1. zircon-type HfSiO<sub>4</sub>, B<sub>Si</sub>–F<sub>O</sub>, charge -1, spin 1/2, about Cs symmetry, nucleus: O with 1 B at 1.46 Å and 2 Hf at 2.09 to 2.21 Å, 1.46 Å from the atom with the most spin, mean of 2 alike: HSE06 hybrid DFT (remark: this charge is never the stable one) p-orbital spin population in the atom's PAW sphere 0.019 electrons
2. Si<sub>2</sub>H<sub>6</sub> adsorbate on the NiSi(111) slab with mixed Ni–Si termination and a pre-existing Cl adlayer of 6.9 atoms/nm², simulation cell of 1.16 nm² in the surface plane: RPBE//rev-vdW-DF2 (remark: the same calculation in rev-vdW-DF2 missed its lab check on clean surfaces) E<sub>ad</sub> (negative = bound) 0.57 eV